Simulation summary

We ran r²SCAN+rVV10 on P63/mmc Cr2AlC(0001) on Pnma SrH2(001) and found that its minimum interfacial distance is 1.71 Å and its potential step due to the interface dipole is 3.23 eV.
We ran r²SCAN with HSE06 band edges on a film of OsSb on a-ZrO$_{2}$ (remark: a learned potential made the glass; doubtful) and found that its hole injection barrier is 3.15 eV.
We ran r²SCAN+rVV10 on monolayer MoS2 on RhTe2 and found that its unrelaxed work of adhesion is 0.335 J/m2, its monolayer–substrate separation is 3.32 Å, its WF of the contact is 5.16 eV and its vacuum level shift on adding the 2D layer is -0.142 eV.
When PbWO$_{4}$ (101) (scheelite type) covered by W (110) is calculated with r²SCAN+rVV10, the equilibrium interfacial distance d$_{0}$ is 2.12 Å.